r2SCAN molecular dynamics predicts that the recoil ejection of HfF4 from the surface of rearranged form of fluorinated monoclinic HfO2(-111), with F, then modified (O replaced by 2 F: 4.6 per nm²) (single trajectory, E_recoil = 4.253 eV, whole-group kick of HfF₄ (shared ligands counted) outward along the normal, 2 Hf-F + 2 F-Hf anchoring bonds, Hf depth 1.26 Å below the highest atom, 1.31 nm² cell at 0 K) (remark: may be off, as the trajectory didn't conserve energy well) has a Δz(HfF₄, t = 467.03 fs) of 3.51 angstrom, a Δz(HfF₄, t = 578.03 fs) of 4.01 angstrom and a Δz(HfF₄, t = 695.02 fs) of 4.51 angstrom.